DFT results

[DFT (r2SCAN)] Sr2HfSnO6 (C2/m), neutral O vacancy (4-fold site), 30-atom cell, from the pure elements: defect formation enthalpy ΔHf = 5.1 eV
[MACE-MPA-0 (machine-learned potential)] Li₆O₂ClBr (P4/mmm), neutral O vacancy (V(O)), 30-atom cell, from the pure elements: defect formation enthalpy ΔHf = 6.2 eV